Ru(CO)$_{4}$ on CO-precovered Ru(0001) (3.9 CO/nm²), A = 1.02 nm² by rev-vdW-DF2 (remark: this method missed its lab check on clean surfaces; a ligand is bound by another atom than usual; an adsorbed state may be short-lived; it may split as it lands) → change in adsorption energy from the clean surface (positive if weaker) 0.09 eV